DFT results

clean Si(100)-p(2×2) surface with asymmetric dimers, surface Si atom (bonded to 3 Si, and to In of the adsorbate; 0.1 Å below the adsorbate-free surface's top heavy atom) beside intact adsorbed InMe3, coverage 0.85 per nm² by HSE06 ΔSCF on r2SCAN+rVV10 geometries (remark: its lab check passed, but had no case like this; at best metastable, as a reacted form is lower) → Si 2p3/2 core-electron binding energy (CEBE) from the adsorbate-free substrate's vacuum level on a scale anchored to one measured line 103.73 eV, E_B(Si 2p3/2) − E_B(substrate Si 2p3/2) -0.57 eV
P adlayer on the Rh(211) surface, 1.07 nm² cell by optB88-vdW//rev-vdW-DF2 → adlayer formation energy per adsorbate at 13.1/nm², with gaseous PH3 and H2 as reference states -1.45 eV
ZrO2:La,Mo (6.25 and 3.12 cat%, respectively) in the monoclinic P21/c phase, stress-free, one quasi-random Zr29La2MoO64 cell by LDA (remark: not checked against measurements) → mean optical dielectric constant 5.44
substitutional In on the Si site 3.1 Å below the Ni-terminated δ-Ni2Si(100) surface, axes b < a < c by rev-vdW-DF2 → Δz of In from the topmost clean-surface atoms (positive outward) -3.05 Å, off-site displacement of In 0.04 Å, In–Ni NN distance 2.47 Å, partial charge on In from Bader analysis 0.43 e, maximum displacement of the host atoms 0.26 Å